First-principles data

formula, space group, functional, result, lab value
NaCl-type thorium monocarbide, -, AM05, lattice constant a 5.293 Å, a = 5.338 Å (NaCl type)
EuWO4, I41/a, PBE0, calculated band gap 2.95 eV, -
antiferroelectric potassium cyanide, -, r2SCAN0, calculated least direct gap 8.26 eV, -
413 MAX phase AlTi4N3, -, rVV10, bulk modulus 196 GPa, bulk modulus 185 GPa (sound velocities)
Lu2O3, Ia-3, vdW-DF3-opt2, elastic constant C33 237 GPa; elastic constant C44 79.2 GPa; elastic constant C66 79.2 GPa, -
AlB2-type yttrium diboride, No. 191, GGA-PBE, energy of formation -0.58 eV/atom, -
mullite-type BiMn2O5, -, r2SCAN+U, elastic constant C33 282 GPa; elastic constant C44 80.8 GPa; elastic constant C66 70.5 GPa, -
D019 yttrium trialuminide, -, vdW-DF3-opt2, volume 19.5 Å³/atom, -